Calculated properties

a free-standing (001) film of 6 cation layers cut from polar orthorhombic (Pca21) Hf0.5Zr0.5O2, polar axis c, Hf and Zr in alternate planes, 1×2 cell, with 2 × (OH⁻ added on the positive face and H⁺ added on the negative face), doped with 1 Ba for Hf and 1 O vacancy per 53 Å² cell, dopants in the outermost cation layer at the polarization's negative face by r²SCAN on r²SCAN+rVV10 geometries (remark: the same calculation in r2SCAN+rVV10 missed its lab check; includes a rearrangement of a face with the dopants in the middle) → segregation energy from the film's middle (negative if favorable) -2.517 eV per Ba
freestanding (110)-oriented rutile TiO2 (P42/mnm) film 6 cation layers thick, 2×1 cell with bare faces: 1 Ba substituted for Ti, 1 V_O, 38 Å² cell, dopant layer = 2nd cation layer from the surface by one-shot HSE06 on r²SCAN+rVV10 orbitals and geometries (remark: the same calculation in r2SCAN+rVV10 missed its lab check) → segregation energy from the film's middle (negative if favorable) -0.861 eV per Ba
M-phase (P21/c) ZrO2 (-111) film with 6 layers of metal ions and vacuum on both sides, unpassivated, 44 Å² cell containing 1 Ba_Zr and 1 oxygen vacancy, dopants in the first cation layer at the surface by LDA on r²SCAN+rVV10 geometries (remark: the same calculation in r2SCAN+rVV10 missed its lab check) → segregation energy from the film's middle (negative if favorable) -2.810 eV per Ba